Calculated properties

Formula & Space group & Method & Result \\
\hline
Ti$_3$Ni$_2$IrAl$_3$ & P$\bar{6}$2m, hexagonal & r2SCAN & density of states at the Fermi level 0.39 per eV per atom \\
Nb$_6$VCr & I4/mmm, tetragonal & r2SCAN & principal EFG component V$_{zz}$ at the V site -0.84 ×10²¹ V/m²; asymmetry parameter η of the V EFG tensor 0.00; magnitude of C$_Q$(V) 1.05 MHz; max. NQR freq. (V) 0.226 MHz; principal EFG component V$_{zz}$ at the Cr site 0.16 ×10²¹ V/m²; asymmetry parameter η of the Cr EFG tensor 0.00 \\
Tb$_2$Au$_2$In & P4/mbm, tetragonal & r2SCAN & modulus of rigidity (G) 33.5 GPa; elastic modulus 89.4 GPa; Poisson's ratio (μ) 0.33; calculated density 11.7 g/cc; bulk modulus under hydrostatic loading 90.1 GPa; universal anisotropy index A^U 0.45 \\
Cu$_3$Ag & Cmmm, orthorhombic & r2SCAN & imaginary part of the interband dielectric function at 3 eV 6.0; imaginary part of the interband dielectric function at 5 eV 5.3 \\
Nb$_6$C$_2$N & P$\bar{3}$m1, trigonal & r2SCAN & ω$_p$ 2.32 eV; √⟨v_F²⟩ 2.95 ×10⁵ m/s; resistivity–mean free path product (ρλ) 29.5 ×10⁻¹⁶ Ω m²; lowest plasma frequency ω$_p$ 1.89 eV; max. plasma freq. 3.01 eV; product of resistivity and electron mean free path along the most favourable axis 18.6 ×10⁻¹⁶ Ω m² \\
La$_4$NiPt$_3$ & Pmm2, orthorhombic & r2SCAN & compression modulus 81 GPa \\
CrV$_6$Sb$_3$O$_{24}$ & R3, rhombohedral & r2SCAN+U & formation energy relative to the convex hull 0.0 meV atom⁻¹; calculated density 3.47 g/cc; SOC-corrected formation energy -2.104 eV/atom \\
C$_{16}$H$_{14}$F$_3$N$_5$O & P2$_1$, monoclinic & r2SCAN+rVV10 & H–O nearest-neighbor distance 0.99 Å; C–H nearest-neighbor distance 1.08 Å; C–N nearest-neighbor distance 1.32 Å; C–F nearest-neighbor distance 1.34 Å; closest C–C contact distance 1.38 Å; C–O nearest-neighbor distance 1.41 Å \\
PbMn$_2$O$_6$ & P$\bar{3}$1m, trigonal & r2SCAN+U & formation energy -1.6 eV/atom \\
EuNa₂O₁₂P₄ & P4/nbm, tetragonal & r2SCAN & average Bader charge of Na 0.90 e; average Bader charge of Eu 1.70 e; average Bader charge of P 3.86 e; average Bader charge of O -1.58 e \\
BaLa2Ni9 & R-3m & r2SCAN & barium site moment -0.03 Bohr magnetons; lanthanum site moment -0.06 Bohr magnetons \\
CaLaAgFeO$_6$ & Pc, monoclinic & r2SCAN+U & average Bader charge of Ag 1.16 e; average Bader charge of Ca 1.61 e; average Bader charge of La 2.20 e; average Bader charge of Fe 1.90 e; average Bader charge of O -1.14 e \\